First-principles data

- reconstructed amorphous SiO2 with F, one impact of a neutral 35 eV Ar atom, incident along the normal, aimed at a point 0.1 Å from the highest atom, which is F, on a line that passes 0.10 Å from F 0.8 Å above the top and 1.02 Å from Si 0.4 Å below the top, slab at 0 K: r²SCAN molecular dynamics (remark: not checked against measurements; the slab is thin for this impact; one trajectory, not a mean; a learned potential made the glass) exit angle of the scattered Ar from the surface normal 24 deg, deflection angle of the reflected Ar from its incoming direction 156 deg